| compound | functional | ω<sub>max</sub>(Γ) with LO-TO splitting [cm^-1] | zone-center LO phonon frequency [cm^-1] | lab value |
|---|---|---|---|---|
| AlAs (aluminum arsenide) | DFT-r2SCAN | 399 | 399 | zone-centre LO phonon = 404 cm⁻¹ (300 K) |